Computed values

Formula; Symmetry; Case; Functional; Remark; Harmonic wavenumber (72-site cell, one k-point) [cm-1]
α-quartz SiO₂; P3₂21; O interstitial, charge -2, C1 symmetry, local vibrational mode: the only one, mainly a stretch of Si-O, in a phonon gap; RPBE at r2SCAN's lattice; "its lab check passed, but had no case like this; may lie within the host's longitudinal optical band"; 890